| formula | case | theory | remark | result |
|---|---|---|---|---|
| low-density amorphous InGaZnO4 (5.53 g/cm³) | O atom (bonded to 1 In, 1 Ga and 1 Zn; to 2 In, 1 Ga and 1 Zn without the defect; 3.95 Å from the defect) at interstitial H (charge +1; as a hydroxyl; nearest metals In at 2.6 Å, In at 2.6 Å, Ga at 2.8 Å, Zn at 3.1 Å and In at 3.1 Å) | HSE06 on r2SCAN geometries | such values missed their lab check; a learned potential made the glass; includes a lasting rearrangement of the glass | quadrupole coupling C_Q of ¹⁷O 4.36 MHz |
| perovskite BaTiO3 with 1 Ti for Ba and 1 Ba vacancy in 8 formula units | lowest arrangement found, stress-free, space group Pm, pseudocubic axes a ≤ b ≤ c | DFT (PBEsol) | not checked against measurements; includes local shifts around the defects | mean polar displacement of Ti along a 0.000 Å; mean polar displacement of Ti along b 0.065 Å; mean polar displacement of Ti along c 0.445 Å |
| Ir(111), with a quarter layer of O in fcc hollows (2×2) | band of the antisymmetric Ir-O stretch of O bonded to three Ir (8 modes per cell), 1.0 nm² cell | rev-vdW-DF2 | such values missed their lab check in r2SCAN+rVV10 | harmonic wavenumber (intensity-weighted mean) 378 cm-1 |
| β-trisilicon tetranitride | oxygen incorporated on the nitrogen sublattice (O_N), global-minimum configuration found for each charge state | HSE06 hybrid DFT | a doubtful state; not checked against measurements | transition level above valence band (+1/-1) 3.95 eV; pressure coefficient of the transition level's height above the valence band (+1/-1) 9 meV/GPa; pressure coefficient of the transition level's depth below the conduction band (+1/-1) 5 meV/GPa |